First-principles data

hydroxylated monoclinic ZrO2(-111) with 4.5 bridging OH nm⁻², tetrakis(dimethylamido)hafnium adsorbed on a full inhibitor layer of butanethiol (bound by BuSH + OH* → C4H9S* + H2O; 3.0 per nm²), 1.33 nm² surface unit cell
functional: r2SCAN+rVV10
shortest distance from the molecule's H to the surface's Zr: 3.02 Å
height of the precursor's Hf above the undisturbed layer's top heavy atom: 0.3 Å
net Bader charge of the adsorbed molecule: 0.00 e